With HSE06, we obtain for Na6SbOI (F-43m) a calculated least direct gap of 0.88 eV.
With r2SCAN, we obtain for KPd3 (Pm-3m) a largest atomic moment of 0.29 μB, a magnetisation of 0.13 T, a size of the spin polarisation at Fermi level of 32 % and a lead of parallel spins over the best other order of 5.4 meV per magnetic atom.
With r2SCAN, we obtain for half-Heusler ZrPdPb (No. 216) a volume of 22 Å³ per atom.
With r2SCAN+U, we obtain for olivine FePO4 (Pnma) a mean voltage with Li down to 1.5 V of 2.71 V, a capacity for Li down to 1.5 V of 533 mAh/g, a change of volume with Li down to 1.5 V of 28 % and a share of the capacity that fully reducing Fe could supply of 100 %.
Calculations on NaHf2NF6 (No. 12) with HSE06 yield a calculated least direct gap of 5.46 eV, a density of 7.17 g/cm³ and an energy above competing phases of 82 meV/atom.
With r2SCAN+rVV10, we obtain for NiPdTe2 (No. 164) an energy of formation of -0.3 eV per atom.
Calculations on Cs2TlFeF6 (No. 225) with a test of r2SCAN+U's magnetic order (no splitting calculated) yield a mean altermagnetic splitting in HSE06 of 0.000 eV.
Calculations on RbMnBiTe (I4/mmm) with r2SCAN yield a largest atomic moment of 4.02 μB, a magnetisation of 0.00 T, a size of the spin polarisation at Fermi level of 0.0 % and a lead of parallel spins over the best other order of -74 meV per magnetic atom.